First-principles data

The (110) face of Ti-V-Cr compound TiV₂Cr (P4/mmm, #123) (4.1 Å film) was studied in r2SCAN+rVV10, where its E_surf equals 2.65 J/m².